{"compound": "ZrTaFe7", "space_group": "Cm, no. 8", "method": "PBEsol", "average distance from the Ta site to its 16 nearest neighbors [Å]": 2.850}